DFT results

At the r²SCAN level, a BaLu2O4(1 0 0) slab in No. 62 shows an ionization potential of 3.02 eV.
According to r²SCAN, a Rh2O3(II)-type Al2O3(1 0 0) slab has an ionization potential of 6.34 eV.
According to r²SCAN, a B4As3P(0 1 0) slab in No. 31 has an ionization potential of 4.90 eV.
At the r²SCAN level, a RbAc6P5Te2(0001) slab in No. 194 shows an ionization potential of 1.91 eV.
According to r²SCAN, an ErOF(1 0 0) slab in No. 62 (remark: 4f levels left out) has an ionization potential of 6.55 eV.
At the r²SCAN level, the (20-1) surface of Sr2Zr5N8 in C2/m shows an ionization potential of 3.86 eV.
At the r2SCAN+U level, a Ni8Cr2O11(0001) slab in No. 147 shows an ionization potential of 4.83 eV.
According to r²SCAN, a colquiriite-type LiSrAlF6(10-10) slab has an ionization potential of 8.74 eV.
According to r²SCAN, a rock-salt CaS(1 0 0) slab has an ionization potential of 5.07 eV.
At the r²SCAN level, a chalcopyrite LiAlTe2(1 1 0) slab shows an ionization potential of 5.95 eV.
According to r²SCAN, a ThSiS4(1 0 0) slab in No. 122 has an ionization potential of 6.50 eV.
At the r2SCAN+U+rVV10 level, a Cu6TaO8Cl(1 0 0) slab in No. 225 shows an ionization potential of 6.07 eV.
According to r²SCAN, a Tl3PaF8(1 1 1) slab in No. 221 has an ionization potential of 7.44 eV.
According to r²SCAN, a Zr3N4(0001) slab in No. 166 has an ionization potential of 5.99 eV.
At the r2SCAN+U level, a Ba2NdFeO6(1 1 0) slab in No. 225 (remark: 4f levels left out) shows an ionization potential of 5.08 eV.
At the r²SCAN level, a Sr5Au2O7(1 1 -2) slab in No. 12 shows an ionization potential of 4.06 eV.